Within DFT-r2SCAN, the (010) surface of RbY(SeO3)Cl2 (P-1) (ending in O over Cl, from the bulk band edges) is found to have an electron affinity of 2.25 eV. The (0 1 1) surface plane of LaNiO2(O2) (P-1, triclinic) (half a layer of O termination above O and LaNi, from the bulk band edges) was studied in r2SCAN+U, where its electron affinity equals 4.59 eV. Within DFT-HSE06, the (0 1 0) surface plane of Ba4Sn3O10 (Cmce, orthorhombic) (O termination above Ba and Sn, from the bulk band edges) is found to have an electron affinity of 0.68 eV. The (1 0 0) surface plane of Sr3SbP (Pnma, orthorhombic) (2 Sr termination above Sb, from the bulk band edges) was studied in r2SCAN+rVV10, where its electron affinity equals 1.09 eV. Within DFT-r2SCAN, the (1 0 1) surface plane of BaMgSi (Pnma, orthorhombic) (Ba termination above BaSi, from the bulk band edges) is found to have an electron affinity of 1.89 eV. Within DFT-HSE06, the (1 1 -1) surface plane of nickel(II) metavanadate (C2/c, monoclinic) (O termination above V, from the bulk band edges) is found to have an electron affinity of 5.43 eV. Within DFT-HSE06, the (1 1 -1) surface plane of CaCoN3 (C2/m, monoclinic) (N termination above N and CaCoN, from the bulk band edges) is found to have an electron affinity of 2.26 eV. The (001) surface of Sc3SbO7 (C2221) (ending in Sc2O3 over 2 O, from the bulk band edges) was studied in DFT-r2SCAN, where its electron affinity equals 1.20 eV. Within DFT-r2SCAN, the (1 1 0) surface plane of barium samarium niobate (Fm-3m, cubic) (2 O termination above Ba2SmNbO2, from the bulk band edges) (remark: 4f levels left out) is found to have an electron affinity of 2.33 eV. Within r2SCAN+rVV10, the (1 1 0) surface plane of ordered MgSe0.75S0.25 (Pmn2_1, orthorhombic) (MgSe termination above MgSe and MgSe, from the bulk band edges) is found to have an electron affinity of 3.12 eV. Within DFT-r2SCAN, the (11-20) surface plane of Cu3VTe3S (R3m, rhombohedral) (Te (out of CuTe) termination above Cu (out of CuTe) and CuVTeS, from the bulk band edges) is found to have an electron affinity of 3.80 eV. Within DFT-r2SCAN, the (0001) surface of KCaBe2(BO3)2F (P-31c) (ending in KF over Be, from the bulk band edges) is found to have an electron affinity of -1.21 eV. Within DFT-HSE06, the (1 1 0) surface plane of diopside (calcium magnesium disilicate) (C2/c, monoclinic) (O (out of SiO2) termination above SiO (out of SiO2) and O, from the bulk band edges) is found to have an electron affinity of 2.38 eV. The (311) surface of Sr2CoNbO6 (Fm-3m) (ending in half a plane of Nb over SrO3, from the bulk band edges) was studied in DFT-HSE06, where its electron affinity equals 2.81 eV. The (100) surface of (NH4)2VOF4 (Pna21) (ending in half a plane of H over NH2 (out of NH2V), O, 2 F (out of HF2), H (out of HF2), V (out of NH2V), H, H, half a plane of H and H, from the bulk band edges) was studied in DFT-HSE06, where its electron affinity equals 2.29 eV. Within DFT-r2SCAN, the (1110) surface plane of ordered Cd0.2Zn0.8O (I-4m2, tetragonal) (CdZn4O5 termination above CdZn4O5, from the bulk band edges) is found to have an electron affinity of 5.23 eV.